Simulation summary

HSE06 gives the (001) face of ScSbO4 (P21/c, #14) (thickness t = 10.5 Å) an average nearest-neighbor distance of 1.951 angstrom, a vertical distance between the film's topmost and bottommost nuclei of 9.455 angstrom and a minimum nearest-neighbour distance of 1.880 angstrom.
PBEsol predicts that the (10-10) face of Fe2CoNi3 (P-3m1, #164) (thickness t = 4.3 Å) has an average nearest-neighbor distance of 2.350 angstrom, a vertical distance between the film's topmost and bottommost nuclei of 3.250 angstrom and a minimum nearest-neighbour distance of 2.319 angstrom.
HSE06 gives the (010) face of ordered Hg0.5Zn0.5S0.5Se0.5 (Pm, #6) (thickness t = 10.1 Å) an average nearest-neighbor distance of 2.402 angstrom, a vertical distance between the film's topmost and bottommost nuclei of 8.411 angstrom and a minimum nearest-neighbour distance of 2.269 angstrom.
HSE06 gives the (11-20) surface of Ca2LuSbO6 (R-3) (11.4 Å film) an average nearest-neighbor distance of 2.046 angstrom, a vertical distance between the film's topmost and bottommost nuclei of 10.32 angstrom and a minimum nearest-neighbour distance of 1.895 angstrom.
PBEsol predicts that the (10-10) surface of Ba3MnSb2O6 (P-3m1) (10.0 Å film) has an average nearest-neighbor distance of 2.113 angstrom, a vertical distance between the film's topmost and bottommost nuclei of 9.106 angstrom and a minimum nearest-neighbour distance of 1.916 angstrom.
r2SCAN gives the (111) face of CrRh3 (Pm-3m, #221) (thickness t = 8.6 Å) an average nearest-neighbor distance of 2.628 angstrom, a vertical distance between the film's topmost and bottommost nuclei of 6.513 angstrom and a minimum nearest-neighbour distance of 2.608 angstrom.
PBEsol predicts that the (110) face of Fe5Pt4Ni (Pmmm, #47) (thickness t = 4.3 Å) has an average nearest-neighbor distance of 2.496 angstrom, a vertical distance between the film's topmost and bottommost nuclei of 2.464 angstrom and a minimum nearest-neighbour distance of 2.383 angstrom.
PBEsol predicts that the (010) face of UCoGe (Pnma, #62) (thickness t = 6.5 Å) has an average nearest-neighbor distance of 2.276 angstrom, a vertical distance between the film's topmost and bottommost nuclei of 4.756 angstrom and a minimum nearest-neighbour distance of 2.139 angstrom.
r2SCAN gives the (010) face of In3AlN3P (Cm, #8) (thickness t = 10.7 Å) an average nearest-neighbor distance of 1.980 angstrom, a vertical distance between the film's topmost and bottommost nuclei of 10.36 angstrom and a minimum nearest-neighbour distance of 1.652 angstrom.
r2SCAN gives the (11-20) face of YZrB4 (P6/mmm, #191) (thickness t = 4.8 Å) an average nearest-neighbor distance of 2.030 angstrom, a vertical distance between the film's topmost and bottommost nuclei of 3.747 angstrom and a minimum nearest-neighbour distance of 1.703 angstrom.
HSE06 gives the (010) surface of Ga2Al2NP3 (Cm) (5.5 Å film) an average nearest-neighbor distance of 2.099 angstrom, a vertical distance between the film's topmost and bottommost nuclei of 4.322 angstrom and a minimum nearest-neighbour distance of 1.799 angstrom.
r2SCAN gives the (11-20) face of BaPdInGa (R3m, #160) (thickness t = 4.5 Å) an average nearest-neighbor distance of 2.822 angstrom, a vertical distance between the film's topmost and bottommost nuclei of 2.702 angstrom and a minimum nearest-neighbour distance of 2.479 angstrom.
HSE06 predicts that the (11-20) face of potassium hexafluoroiridate(V) (KIrF6) (R-3m, #166) (thickness t = 15.2 Å) has an average nearest-neighbor distance of 1.997 angstrom, a vertical distance between the film's topmost and bottommost nuclei of 14.32 angstrom and a minimum nearest-neighbour distance of 1.846 angstrom.
r2SCAN gives the (100) face of MgIrZn2 (I-4m2, #119) (thickness t = 5.6 Å) an average nearest-neighbor distance of 2.602 angstrom, a vertical distance between the film's topmost and bottommost nuclei of 4.343 angstrom and a minimum nearest-neighbour distance of 2.546 angstrom.
PBEsol predicts that a (110) slab of Zr2MnRh (thickness of about 11 Å, with substitution of the outermost Mn by Fe) has an average nearest-neighbor distance of 2.664 angstrom, a thickness excluding van der Waals radii of 9.097 angstrom and a separation between a replacement atom and the closest atom in the rest of the thin film of 2.504 angstrom.
r2SCAN predicts that the (110) face of ordered Hf0.5Ti1.5Cu (P4mm, #99) (thickness t = 4.2 Å) has an average nearest-neighbor distance of 2.483 angstrom, a vertical distance between the film's topmost and bottommost nuclei of 2.113 angstrom and a minimum nearest-neighbour distance of 2.443 angstrom.
PBEsol predicts that a (110) slab of Ta8Rh (thickness of about 14 Å, with substitution of the outermost Ta by Mo) has an average nearest-neighbor distance of 2.698 angstrom, a thickness excluding van der Waals radii of 11.17 angstrom and a separation between a replacement atom and the closest atom in the rest of the thin film of 2.618 angstrom.
r2SCAN gives the (110) face of NiCuZnAl (P4mm, #99) (thickness t = 6.1 Å) an average nearest-neighbor distance of 2.446 angstrom, a vertical distance between the film's topmost and bottommost nuclei of 4.262 angstrom and a minimum nearest-neighbour distance of 2.337 angstrom.
r2SCAN+rVV10 predicts that a two-dimensional structure of ScGeTe4 (Cmc21, #36) (2-layer) has an average nearest-neighbor distance of 2.734 angstrom, a thickness excluding van der Waals radii of 15.67 angstrom and an average interlayer spacing of 8.179 angstrom.
r2SCAN gives the (110) surface of Ir2Ni (Immm) (13.0 Å film) an average nearest-neighbor distance of 2.592 angstrom, a vertical distance between the film's topmost and bottommost nuclei of 10.87 angstrom and a minimum nearest-neighbour distance of 2.568 angstrom.
r2SCAN gives the (0001) face of TaMo6 (R-3m, #166) (thickness t = 6.4 Å) an average nearest-neighbor distance of 2.636 angstrom, a vertical distance between the film's topmost and bottommost nuclei of 5.128 angstrom and a minimum nearest-neighbour distance of 2.564 angstrom.
r2SCAN predicts that the (110) face of VW2Cr3 (P4/mmm, #123) (thickness t = 4.2 Å) has an average nearest-neighbor distance of 2.381 angstrom, a vertical distance between the film's topmost and bottommost nuclei of 2.022 angstrom and a minimum nearest-neighbour distance of 2.334 angstrom.
r2SCAN gives the (110) surface of WSnS3Se (Imm2) (5.1 Å film) an average nearest-neighbor distance of 2.368 angstrom, a vertical distance between the film's topmost and bottommost nuclei of 3.155 angstrom and a minimum nearest-neighbour distance of 2.256 angstrom.
r2SCAN gives the (110) face of TiNbWAl (F-43m, #216) (thickness t = 9.0 Å) an average nearest-neighbor distance of 2.699 angstrom, a vertical distance between the film's topmost and bottommost nuclei of 6.834 angstrom and a minimum nearest-neighbour distance of 2.622 angstrom.
r2SCAN predicts that the (110) surface of Hf5In3 (P4/mmm) (8.7 Å film) has an average nearest-neighbor distance of 3.034 angstrom, a vertical distance between the film's topmost and bottommost nuclei of 6.838 angstrom and a minimum nearest-neighbour distance of 2.995 angstrom.
PBEsol gives the (11-20) face of Mn3Fe4 (R3m, #160) (thickness t = 6.1 Å) (remark: not the ground state; doubtful) an average nearest-neighbor distance of 2.391 angstrom, a vertical distance between the film's topmost and bottommost nuclei of 4.876 angstrom and a minimum nearest-neighbour distance of 2.369 angstrom.
r2SCAN gives the (010) surface of Sc3Ta2NbC6 (C2/m) (4.8 Å film) an average nearest-neighbor distance of 2.164 angstrom, a vertical distance between the film's topmost and bottommost nuclei of 3.180 angstrom and a minimum nearest-neighbour distance of 2.110 angstrom.
PBEsol predicts that a (10-10) slab of Sc3Ru2Ir (thickness ≈ 8 Å, indexed as {211} in the underlying cubic cell, Rh substituted for the outermost Ir) has an average nearest-neighbor distance of 2.630 angstrom, a thickness excluding van der Waals radii of 6.384 angstrom and a separation between a replacement atom and the closest atom in the rest of the thin film of 2.555 angstrom.
PBEsol predicts that a (110) slab of ScAg8Zn2 (~8 Å thick, indexed on the ordered crystal's axes, outermost Ag replaced by Au) has an average nearest-neighbor distance of 2.698 angstrom, a thickness excluding van der Waals radii of 7.026 angstrom and a separation between a replacement atom and the closest atom in the rest of the thin film of 2.689 angstrom.
r2SCAN gives the (100) face of BaCuAs (I41md, #109) (thickness t = 6.6 Å) an average nearest-neighbor distance of 2.662 angstrom, a vertical distance between the film's topmost and bottommost nuclei of 4.927 angstrom and a minimum nearest-neighbour distance of 2.302 angstrom.
r2SCAN predicts that the (110) face of SrAgBi (F-43m, #216) (thickness t = 12.5 Å) has an average nearest-neighbor distance of 3.006 angstrom, a vertical distance between the film's topmost and bottommost nuclei of 11.48 angstrom and a minimum nearest-neighbour distance of 2.757 angstrom.
r2SCAN gives the (001) surface of NbNiAs (Pnma) (10.8 Å film) an average nearest-neighbor distance of 2.442 angstrom, a vertical distance between the film's topmost and bottommost nuclei of 9.462 angstrom and a minimum nearest-neighbour distance of 2.311 angstrom.